DFT results

tungsten sulfide selenide (WSeS) (P-6), (0001) surface
functional: r2SCAN+rVV10
surface formation energy: 0.16 J m-2

half-Heusler LuNiBi, temperature: 300, bands: hse06, carriers: holes, doping: 19
functional: r2SCAN's bands fitted to HSE06's (with spin-orbit coupling)
bandgap of the input band structure (HSE06 with SOC): 0.09 eV

sodium bismuth disulfide (NaBiS2) (R-3m)
functional: r²SCAN
ion-clamped dielectric constant: 7.62
lowest zone-center optical phonon frequency: 78 1/cm
ω_max(Γ) with LO–TO splitting: 276 1/cm
mean wavenumber of the polar vibrational modes: 86 1/cm

AgCuB2Se4 (P2221)
functional: Boltzmann equation in r2SCAN
wave-like tunneling fraction of the lattice thermal conductivity at 300 K from the Boltzmann transport equation with r2SCAN: 26.53 %
lattice thermal conductivity anisotropy ratio κ_max/κ_min at 300 K (BTE, r2SCAN): 1.45
minimum principal component of κph(300 K) from the BTE at the r²SCAN level: 1.01 W/(m K)
mean phonon Γ/ω at 300 K (r2SCAN BTE): 2.77 %
mean κ_lat at T = 300 K obtained by solving the phonon Boltzmann equation with r2SCAN force constants: 1.21 W/(m K)

CaNi4O8 (R-3m)
functional: r2SCAN+U
G-modulus: 59 GPa
Young's modulus: 150 GPa

CsHgAlSe3 (P21/c), (011) surface
functional: r²SCAN
surface formation energy: 0.05 J m-2

K16Na2Ni9O18 (I4/mmm)
functional: r2SCAN+U
computed bandgap energy: 2.50 eV

vanadium(IV) sulfide (VS2) (I-42d)
functional: r²SCAN
TDDFT reflectance at 58.4 nm: 11.3 %
TDDFT reflectance at 30.4 nm: 0.07 %
TD-DFT optical penetration depth δp at λ = 58.4 nm: 14.9 nm
TD-DFT optical penetration depth δp at λ = 30.4 nm: 103.3 nm

Ca4(O2)F6 (C2/m)
functional: r2SCAN+rVV10
G-modulus: 45 GPa
Young's modulus: 117 GPa

GeB4O7 (Pmn21)
functional: HSE
computed Eg (direct): 6.23 eV
crystal density: 3.82 g/cm^3
ΔE vs. competing phases: 39 meV per atom

RbBa4Zr4N8F (P4/nmm)
functional: r²SCAN
crystal density: 5.51 g/cm^3
ΔE vs. competing phases: 10 meV per atom
cohesive energy: 5.61 eV/atom

thenardite-type cadmium orthosilicate
functional: r²SCAN
crystal density: 6.01 g/cm^3
ΔE vs. competing phases: -13 meV per atom
cohesive energy: 4.67 eV/atom